DFT results

Pb4HfTi3O12 (R3m, #160) was studied in HSE06, where its calculated electronic band gap equals 3.8 eV.

Mo8TcS15 (P3m1) was studied in r2SCAN+rVV10, where its volume equals 18 Å³/atom.

Within HSE06, NaBiO3 (Pn-3, #201) is found to have a calculated smallest direct band-gap energy Eg,dir of 2.24 eV.

Nb2KrF12 (P-1) was studied in r2SCAN+rVV10, where its compression modulus equals 13 GPa.

Within r²SCAN, the NaAl3(10-10) surface (P6_3/mmc, #194) is found to have a surface energy of 0.6 J/m².

Within r²SCAN, the CaBe2Ge2-type NdIr2Si2(103) surface is found to have a surface energy of 1.7 J/m².

Cs3C8 (R-3m, #166) was studied in r2SCAN+rVV10, where its surface energy γ of the lowest-energy face in its most stable termination equals 0.14 J/m².

ZnIn15O24 (R-3, #148) was studied in r²SCAN (remark: the magnetic order is undecided), where its total magnetic moment per atom equals 0.0 μB per atom.